Calculated properties

With DFT-PBE, we obtain for the (001) surface plane of CoCu$_2$ (I4/mmm, no. 139) (16.8 Å film) an electronic density of states near the Fermi level (within about 0.2 eV) of 0.862 states/eV per atom, a spin polarization near the Fermi level of -62.09 % and a highest spin magnetic moment among all atomic sites of 1.668 Bohr magnetons.
With DFT (r2SCAN), we obtain for a neutral Sc antisite on the Cd site in CdSc$_2$O$_4$ (Fd$\bar{3}$m, no. 227) (28-atom cell) an average outward movement of the atoms coordinating the defect site of -0.157 Å and a maximum change in position of a host atom of 0.158 Å.
Calculations on the (10$\bar{1}$0) surface plane of NbC (niobium carbide) (P6$_3$/mmc, no. 194) (21.6 Å film) with DFT-PBE yield a mean nearest-neighbour (NN) spacing of 2.220 Å, a slab thickness d between the centres of the outermost atoms of 20.17 Å and a minimum nearest-neighbour distance of 2.152 Å.
With DFT-PBEsol, we obtain for GaN (gallium nitride) a lattice constant a of 3.183 Å and a unit-cell parameter c of 5.186 Å. Experimentally, it has a = 3.18, c = 5.16 Å.